Calculated properties

strontium orthogermanate (Sr<sub>2</sub>GeO<sub>4</sub>) (P2<sub>1</sub>/m), (010) surface plane, film thickness 14.6 Å
functional: r²SCAN
γ<sub>surf</sub>: 0.62 J m⁻²

intermetallic Sc<sub>5</sub>PtAu<sub>4</sub> (P4/mmm), (101) surface plane, film thickness 6.6 Å
functional: HSE06
remark: doubtful: it includes the strain energy of another functional's geometry
γ<sub>surf</sub>: 1.47 J m⁻²

francium chromium selenide (FrCrSe<sub>2</sub>) (R-3m), (11-20) surface plane, film thickness 3.9 Å
functional: HSE06
remark: doubtful: it includes the strain energy of another functional's geometry
γ<sub>surf</sub>: 0.20 J m⁻²

intermetallic Ti<sub>5</sub>Mo (P-1), (110) surface plane, film thickness 5.3 Å
functional: LDA
remark: doubtful: it includes the strain energy of another functional's geometry
γ<sub>surf</sub>: 2.51 J m⁻²